First-principles data

Compound	Space group	Theory	Result
SrSnBr₄	C2/m	r2SCAN+rVV10	electron m* (∥ b) 0.29 m_e; conduction-band effective mass at 14° from the normal to the (001) plane 0.91 m_e; effective electron mass at 14° to the a direction 3.3 m_e
C14H9Cl3N2OS	P-1	r2SCAN+rVV10	effective electron mass at 12° to the a direction 7.0 m_e; electron effective mass at 16° from the normal to the ac plane 36 m_e
BaCaMgSbAs	Cmc2₁	r2SCAN+rVV10	me*[100] 0.16 m_e; effective mass of electrons along the crystallographic c axis 0.78 m_e; electron m* (∥ b) 0.94 m_e
SnNbI₆	C2/m	r2SCAN+rVV10	electron m* (∥ b) 1.9 m_e; effective mass of electrons at an angle of 2° to [101̄] 3.3 m_e; effective mass of electrons at an angle of 6° to [101] 5.5 m_e
BaLuHO₂	P3₂21	r2SCAN	me* (∥ ab) 3.7 m_e; effective mass of electrons along the crystallographic c axis 0.95 m_e
C₁₂H₉MnO₃S	P2₁/m	r2SCAN+rVV10	electron m* (∥ b) 1.3 m_e; effective electron mass at 20° to the a direction 4.4 m_e; effective mass of electrons at an angle of 8° to [101] 6.9 m_e
CrSnVO₆	P4₂nm	r2SCAN+U	me* (∥ ab) 4.0 m_e; effective mass of electrons along the crystallographic c axis 1.9 m_e
Sr₂ThF₈	I4/mmm	r2SCAN	me* (∥ ab) 12 m_e; effective mass of electrons along the crystallographic c axis 25 m_e
CsCrMoF₆	C2/c	r2SCAN+U	me*[100] 9.1 m_e
ScB₁₂H₁₂	C2/c	r2SCAN	electron m* (∥ b) 1.4 m_e; me*[100] 3.8 m_e
Rb₂Ni₂PoO₆	C2/m	r2SCAN+U	me* (⊥ bc) 0.69 m_e; electron m* (∥ b) 0.69 m_e; effective mass of electrons along the crystallographic c axis 0.95 m_e
SrAlNbO₅	C2/c	r2SCAN	electron effective mass in a direction tilted 4 degrees from the c axis 0.64 m_e; electron eff. mass (4° off the (100) normal) 9.8 m_e; electron m* (∥ b) 11 m_e
CdCoBr₄	C222₁	r2SCAN+U+rVV10	me*[100] 5.6 m_e; electron m* (∥ b) 11 m_e; effective mass of electrons along the crystallographic c axis 25 m_e
DyBi2O4I	P4/mmm	r2SCAN	me* (∥ ab) 0.19 m_e; effective mass of electrons along the crystallographic c axis 0.48 m_e
Cu₂GaAlSe₄	I4̄2m	r2SCAN	me* (∥ ab) 0.13 m_e; effective mass of electrons along the crystallographic c axis 0.16 m_e
SrAmTiO₄	I4mm	r2SCAN+U	me* (∥ ab) 1.3 m_e
RaFeCl₄	I4₁22	r2SCAN+U+rVV10	me* (∥ ab) 42 m_e
PtC₂N₂H₈Cl₂	P1̄	r2SCAN+rVV10	effective mass of electrons at an angle of 23° to [101̄] 1.3 m_e; effective mass of electrons at an angle of 14° to [11̄1] 5.2 m_e; effective electron mass along a direction 3° from [010] 7.5 m_e
C₁₆H₁₀N₄O₅	C2/c	r2SCAN+rVV10	conduction-band effective mass at 7° from the normal to the (001) plane 2.0 m_e; effective electron mass at 7° to the a direction 4.5 m_e; electron m* (∥ b) 13 m_e
Cs₃Y₂ScSe₆	C2/m	r2SCAN+rVV10	conduction-band effective mass at 3° from the normal to the (001) plane 0.65 m_e; electron mass transverse to that direction 0.49 m_e
Rb₃Mg₂US₆	C2/m	r2SCAN+rVV10	effective electron mass at 17° to the a direction 5.0 m_e; electron m* (∥ b) 6.5 m_e; conduction-band effective mass at 17° from the normal to the (001) plane 9.0 m_e
C7H12INO	P-1	r2SCAN+rVV10	effective mass of electrons at an angle of 8° to [11̄0] 3.3 m_e; effective electron mass at 23° to the a direction 14 m_e; conduction-band effective mass at 11° from the normal to the (001) plane 27 m_e
HfMo2O8	P-31c	r2SCAN+rVV10	me* (∥ ab) 0.79 m_e; effective mass of electrons along the crystallographic c axis 7.2 m_e
Rb₂HgF₄	I4/mmm	r2SCAN	me* (∥ ab) 0.60 m_e; effective mass of electrons along the crystallographic c axis 0.76 m_e
Ca₂Ag₃TaO₆	C2/m	r2SCAN	effective electron mass along c* 0.27 m_e; electron m* (∥ b) 1.1 m_e; me*[100] 1.2 m_e
BiC₃N₃H₆S₆	P1̄	r2SCAN+rVV10	effective electron mass at 2° to the a direction 0.59 m_e; conduction-band effective mass at 13° from the normal to the (001) plane 4.4 m_e; effective electron mass along a direction 14° from [010] 7.6 m_e
CsK₂RhO₄	I4̄2m	r2SCAN	me* (∥ ab) 5.8 m_e; effective mass of electrons along the crystallographic c axis 12 m_e
PdSeF6	R-3	r2SCAN	me* (∥ ab) 5.8 m_e; effective mass of electrons along the crystallographic c axis 16 m_e
C₁₃H₁₃AgN₄O₃S	P1̄	r2SCAN+rVV10	effective mass of electrons at an angle of 14° to [111] 2.8 m_e; effective mass of electrons at an angle of 11° to [11̄0] 15 m_e; effective mass of electrons at an angle of 7° to [111̄] 24 m_e
RbPbFeBr₅	C2/c	r2SCAN+U+rVV10	effective electron mass at 4° to the a direction 8.5 m_e; electron m* (∥ b) 9.1 m_e; conduction-band effective mass at 4° from the normal to the (001) plane 23 m_e
Ag₄ScF₇	C2/m	r2SCAN	electron m* (∥ b) 0.48 m_e; effective mass of electrons at an angle of 26° to [101̄] 0.64 m_e; effective mass of electrons at an angle of 28° to [101] 0.69 m_e
MgMn₅Cl₁₂	C2/m	r2SCAN+U+rVV10	electron m* (∥ b) 1.2 m_e; me*[100] 1.2 m_e